We ran PBEsol+DMFT on Ti2V2N3 (space group C2/m, No. 12) and found that its largest lasting magnetic moment of any d shell in the paramagnetic regime is 0.259 μ_B, its maximum equal-time d-shell moment is 1.829 μ_B and its quasiparticle mass enhancement 1/Z is 1.321.

When Co2NiZnN (space group P4/mmm, No. 123) is calculated with PBEsol+DMFT, the largest lasting magnetic moment of any d shell in the paramagnetic regime is 0.706 μ_B, the maximum equal-time d-shell moment is 1.521 μ_B and the quasiparticle mass enhancement 1/Z is 2.500.

When RuCo2GeSi2 (space group P4mm, No. 99) is calculated with PBEsol+DMFT, the largest lasting magnetic moment of any d shell in the paramagnetic regime is 0.324 μ_B, the maximum equal-time d-shell moment is 1.411 μ_B and the quasiparticle mass enhancement 1/Z is 1.423.

When Sc3NiCu2 (space group Cmmm, No. 65) (at a pressure of 2 GPa) is calculated with PBEsol+DMFT, the largest lasting magnetic moment of any d shell in the paramagnetic regime is 0.050 μ_B, the maximum equal-time d-shell moment is 1.016 μ_B and the quasiparticle mass enhancement 1/Z is 1.050.

We ran PBEsol+DMFT on L12 Ni3Fe (-2% [110] uniaxial strain) and found that its largest lasting magnetic moment of any d shell in the paramagnetic regime is 2.537 μ_B and its maximum equal-time d-shell moment is 2.753 μ_B.

When Mn6Mo2W (space group Fmmm, No. 69) is calculated with PBEsol+DMFT, the largest lasting magnetic moment of any d shell in the paramagnetic regime is 2.190 μ_B and the maximum equal-time d-shell moment is 2.856 μ_B.

We ran PBEsol+DMFT on Li2Nb2Se3Te (space group P3m1, No. 156) and found that its largest lasting magnetic moment of any d shell in the paramagnetic regime is 0.062 μ_B and its maximum equal-time d-shell moment is 1.723 μ_B.

We ran PBEsol+DMFT on TiSn2Se6 (space group C2/m, No. 12) (constrained to the ZrSn2Se6 lattice) and found that its largest lasting magnetic moment of any d shell in the paramagnetic regime is 0.046 μ_B and its maximum equal-time d-shell moment is 1.421 μ_B.